DFT results

ordered WSi$_{0.5}$Ge$_{1.5}$ (Amm2, No. 38); r2SCAN-L; density of electronic states g(E) within roughly 0.2 eV on either side of the Fermi level 0.204 states/eV per atom
RbMg4P2Sb (P4/mmm); PBEsol; electron effective mass 0.36 m0
TiIrZnAl (F$\bar{4}$3m, No. 216); PBEsol+DMFT; maximum long-time d-shell magnetic moment in the paramagnetic phase 0.052 μB; max. d-shell μ$_{inst}$ 1.617 μB
HfPd$_5$ (Cmmm, No. 65); HSE06 (remark: without LO-TO splitting); highest phonon wavenumber at q = 0 (without LO–TO splitting) 201 1/cm
ordered Sr$_2$Sb$_{0.5}$As$_{0.5}$ (P4/mmm, No. 123); LDA; cell volume per atom 34.6 Å³/atom
MnCo$_3$Se$_4$ (P$\bar{4}$3m, No. 215); LDA; calculated band gap 0.00 eV
YAgNi (Imma, No. 74); SG4; density of electronic states g(E) within roughly 0.2 eV on either side of the Fermi level 0.657 states/eV per atom
beta-Lu$_2$Si$_2$O$_7$, under biaxial strain of +1.5% in the (100) plane; r2SCAN; low-frequency dielectric constant 8.5
LiKMoO$_4$ (I$\bar{4}$, No. 82); r2SCAN (remark: doubtful); reciprocal of the direction-averaged inverse hole effective mass 5.483 m0
ScTiCo$_4$Al$_2$ (P4/mmm, No. 123); r2SCAN; formation energy from the elements -0.52 eV per atom
RbCdIrH$_6$ (F$\bar{4}$3m, No. 216); revTPSS; electron effective mass 1.09 m0
SeO$_2$ (Pmc2$_1$, No. 26), ε = +3% along [010], all other strain components zero; HSE06+D3; ⟨d$_{NN}$⟩ 1.675 angstrom; smallest first-neighbour distance of oxygen 1.615 angstrom; largest O–ligand distance in the first coordination shell 1.794 angstrom